First-principles data

CNNbTi [P4/mmm], (110) surface plane, 6.5 Å film by GGA-PBEsol => surface energy per unit area 1.57 J m-2
B2 TiZn [Pm3̄m], (110) surface plane, 4.4 Å film by PET-MAD-S 1.6 (machine-learned potential) => surface energy per unit area 1.99 J m-2